We ran PET-OMat-S (machine-learned potential) on CaBeF4 (calcium tetrafluoroberyllate) (I41/a, #88) (shear strain of +5.4% between the [110] and [001] directions) and found that its energy relative to the unstrained cell is 4.106 meV/atom and its shear stress is 2.114 GPa. We ran PBEsol on TlCoCl3 (thallium cobalt trichloride) (P63/mmc, #194) (biaxial ε∥ = -1.6%, (10-10) plane) and found that its lowest optical phonon at the zone centre (negative if imaginary) is -143.8 cm⁻¹. When Ag2AuSn2 (P3m1, #156) (P = 3 GPa) is calculated with WC (remark: doubtful: the cells may differ in a second way, such as a distortion that only some of them made, so their differences needn't come from the stated change; without LO-TO splitting), the highest zone-center phonon is 180 cm⁻¹. We ran SOGGA11 on Co9Ni2Ir (P-62m) and found that its formation energy is -0.01 eV per atom. When ZrAgNi4 (F-43m) is calculated with PBEsol, the lowest optical phonon at the zone centre (negative if imaginary) is 135.2 cm⁻¹. We ran LDA on CaIr2Zr2 (I4/mmm, #139) (biaxial ε∥ = -1.5%, (001) plane) and found that its density of states within about 0.2 eV of the Fermi level is 0.691 states/eV per atom. We ran LAK on Cd2Se3TeZn2 (Pm, #6) and found that its electron effective mass is 0.13 electron masses. When F5KNaORbTi (Imm2, #44) is calculated with DD-r2SCANH+SOC, the theoretical smallest direct gap is 9.407 eV.